| Crystal | Space group | Case | Theory | Result | expt. |
|---|---|---|---|---|---|
| Na2CaSe2 | No. 46 | - | r2SCAN+rVV10 | density 3.13 g/cm3; energy above the convex hull of competing phases 123 meV atom⁻¹; crystal binding energy relative to isolated atoms 3.54 eV atom⁻¹ | - |
| β-lithium sodium sulfate | No. 159 | - | DD-r2SCANH | offset of the lowest direct gap above the band gap computed with DD-r²SCANH 0.00 eV | - |
| Cu2BeS2 | No. 115 | - | HSE06 | calculated minimum direct band gap 2.24 eV; density 4.62 g/cm3; energy above the convex hull of competing phases 168 meV atom⁻¹ | - |
| U4Al13 | No. 229 | - | PBE | density 6.62 g/cm3; crystal binding energy relative to isolated atoms 4.22 eV atom⁻¹; density of states at the Fermi energy 0.93 per eV per atom | - |
| Na2FeInO4 | No. 10 | - | r²SCAN | calculated energy band gap 1.66 eV | - |
| monoclinic zinc metasilicate pyroxene | - | - | r²SCAN | density 4.24 g/cm3; energy above the convex hull of competing phases 28 meV atom⁻¹; crystal binding energy relative to isolated atoms 5.40 eV atom⁻¹ | ZnSiO3 (amorphous): density 3.86 g/cm³ (glass) |
| Ag3Ni2F7 | No. 139 | - | r2SCAN+U | net spin moment 0.00 μB per atom | - |
| aluminium iodide | No. 14 | - | r2SCAN+D4 | density 3.98 g/cm3; energy above the convex hull of competing phases -201 meV atom⁻¹ | density 3.98 g/cm³ (288 to 298 K) |
| Li2BaSn | Pmmn | - | r²SCAN | volume per atom 28.5 A^3/atom | - |
| sodium hexafluorohafnate | No. 146 | - | HSE06 | net spin moment 0.00 μB per atom | - |
| TiMnP | No. 62 | double counting: fixed, kelvin: 600 | PBEsol+DMFT at 600 K with a fixed double counting, paramagnetic | energy gap from paramagnetic DMFT 0.0 eV; maximum persistent local magnetic moment along one axis in the paramagnetic state (DMFT) 1.5 Bohr magnetons; maximum instantaneous local moment along a single axis (DMFT) 2.39 Bohr magnetons | - |
| Y3Ni2RhGa3 | P-62m | no spin | r²SCAN | volume per atom 18.1 A^3/atom | - |
| Na3AgS2 | No. 72 | - | PBE | ΔEf -0.88 eV atom⁻¹ | - |
| Li2CdGeSe4 | No. 31 | - | HSEsol | volume per atom 24.0 A^3/atom | - |
| Tl2MgF4 | No. 139 | - | HSE06 | calculated minimum direct band gap 4.69 eV | - |
| LaWO3 | Pnma | - | r2SCAN+U | density 9.12 g/cm3; energy above the convex hull of competing phases 176 meV atom⁻¹ | - |
| K2NaMnF6 | No. 139 | - | r2SCAN+U | volume per atom 14.2 A^3/atom | - |
| ordered Cs0.5Rb0.5SrF3 | No. 225 | - | HSE06 | calculated minimum direct band gap 8.06 eV | - |
| Ni3In2Se2 | R-3m | metal: Li | r²SCAN | onset voltage of reduction relative to lithium 1.92 V; specific capacity for the first step of reduction by lithium 48 mAh/g | - |
| Ir2Pt7B | No. 187 | - | PBEsol with the coupling to phonons | γ 52.90 mJ/(mol K²) | - |
| fergusonite lanthanum niobate | No. 15 | - | derived from the RPA on formation and cohesion (on PBEsol's orbitals) | RPA-calculated energy of formation per atom of oxygen -4.90 eV | - |
| rutile palladium(II) fluoride | No. 136 | - | HSE06 | calculated minimum direct band gap 3.20 eV; density 5.62 g/cm3 | density 5.8 g/cm³ (tetragonal) |
| NaNiRuO4 | No. 74 | - | r2SCAN+U | net spin moment 0.14 μB per atom | - |
| FeIr3 | I4/mmm | - | r²SCAN | ΔEf -0.10 eV atom⁻¹ | - |